Calculated properties

Calculations on C6H8N10 [P21/c] with r²SCAN+rVV10 yield an elastic constant (C44) of 12.9 GPa, an elastic constant (C55) of 16.8 GPa, an elastic constant (C66) of 36.7 GPa, an elastic constant (C15) of 16.1 GPa, an elastic constant (C25) of 8.1 GPa and an elastic constant (C35) of 11.6 GPa.
With r²SCAN+rVV10, we obtain for triclinic C9H13CuIN9S3 [P-1] an elastic constant (C45) of 2.1 GPa, an elastic constant (C46) of -0.6 GPa and an elastic constant (C56) of -0.1 GPa.